Simulation summary

Within DFT (PBE), neutral fluorine in an interstitial position in HfSnSe₄ in P3̄m1 (supercell of 24 atoms) is found to have a calculated largest E_g near the Fermi energy of 0.475 eV and a calculated highest occupied to lowest unoccupied eigenvalue gap of 0.000 eV. Within DFT (PBE), Y₂TaNbO₈ in C2 is found to have a calculated largest E_g near the Fermi energy of 3.634 eV and a calculated highest occupied to lowest unoccupied eigenvalue gap of 3.634 eV. Within HSE06+D3(BJ), ordered Cd₀.₅Zn₀.₅O in P3m1 is found to have a calculated largest E_g near the Fermi energy of 1.240 eV and a calculated highest occupied to lowest unoccupied eigenvalue gap of 1.240 eV. A neutral P vacancy (site 4 of 5) in AlB4P5 in Cm (30-atom cell) was studied in PW91, where its calculated largest E_g near the Fermi energy equals 0.349 eV and its calculated highest occupied to lowest unoccupied eigenvalue gap equals 0.000 eV.